compound; symmetry; method; atomic volume [Å³ per atom]
triclinic AlGaHgTe₃Se; P1; PET-OMAD-S+D3(BJ) (machine-learned potential); 28
ScGa3Al2; P-3m1; WC; 17